Calculated properties

Task: estimate the GGA-PBEsol result for Li2TaNbO6 (space group R3) (-0.8% biaxial strain in the (0001) plane).
Answer: volume 10 Å³/atom

Q: What does LAK give for scandium tantalate (space group P2_1) (-0.5% uniaxial strain along [100])?
A: The calculated smallest direct gap is 3.805 eV.